DFT results

HSE06 gives the P$_{S}^{×}$ defect in trigonal La$_{3}$P$_{2}$S in P$\bar{3}$m1 (54-atom cell) a density of states within about 0.4 eV of the Fermi energy of 0.226 states/eV per atom.

HSE06 predicts that the Pd$_{Au}$ defect (next to 2 Au and 10 Cu) in orthorhombic Au$_{3}$Cu$_{13}$ in Amm2 (1 in 6) has a density of states within about 0.4 eV of the Fermi energy of 0.233 states/eV per atom.

MVS predicts that MgRh4In3 in I4/mmm has a density of states within about 0.4 eV of the Fermi energy of 0.241 states/eV per atom.

PBEsol+D3(BJ) gives Ba3Cu6Si2Ge in C2/m a density of states within about 0.4 eV of the Fermi energy of 0.440 states/eV per atom.

LAK predicts that tetragonal VPd in P4/nmm has a density of states within about 0.4 eV of the Fermi energy of 0.934 states/eV per atom.

WC gives tetragonal Ru$_{4}$Al$_{3}$B$_{2}$ in P4/mmm a density of states within about 0.4 eV of the Fermi energy of 0.288 states/eV per atom.

r2SCAN predicts that a neutral Al vacancy in HfPd6Al in P4/mmm (32-atom cell) has a density of states within about 0.4 eV of the Fermi energy of 0.601 states/eV per atom.

LDA+SOC gives orthorhombic CsYbCoS$_{3}$ in Cmcm (remark: 4f moments left out) a density of states within about 0.4 eV of the Fermi energy of 0.695 states/eV per atom, a largest local magnetic moment (spin contribution) of 0.527 Bohr magnetons and a largest absolute orbital contribution to an atom's magnetic moment of 0.059 Bohr magnetons.